First-principles data

At the r²SCAN level, Co2HfMn in No. 225 shows a maximum local moment m_max of 3.49 μB, a net magnetization of 1.09 T, an absolute value of the spin polarization at EF of 64 % and an energetic preference for ferromagnetism over the lowest-lying alternative ordering of 149 meV per magnetic atom.
According to r²SCAN+rVV10, GaHfS3 in No. 164 has a mass density of 5.18 g/cm³, an energy above the lowest-energy combination of other phases of 1 meV per atom and an energy of cohesion of 5.18 eV per atom.
According to r²SCAN, BMn6Sn2 in No. 164 has a mass density of 7.09 g/cm³, an energy above the lowest-energy combination of other phases of 79 meV per atom, an energy of cohesion of 3.63 eV per atom and a DOS(EF) of 0.50 per eV per atom.
At the r²SCAN+U level, Li5MnO6 in No. 147 shows a formation energy per atom of -1.7 eV per atom.